Within r2SCAN+U, a random substitutional alloy of LuNi0.5Mn0.5O3 in #62 is found to have a mean abs. μ_spin in Mn spheres of 2.72 μB and a mean abs. μ_spin in Ni spheres of 1.61 μB.